Computed values

crystal & method & charge on In in the first product from Hirshfeld population analysis [e] & r_Ge–Cl (new bond in product 2) [Å] & Mayer bond order of the new Ge-Cl bond in the second product & Hirshfeld charge at the Ge center of the second product [e] \\
\hline
vapor-phase conversion of InCl₃ and GeH₃ into InCl₂ and GeH₃Cl by an abstraction mechanism & ωB97X-D3(BJ) & 0.52 & 2.15 & 1.01 & 0.33 \\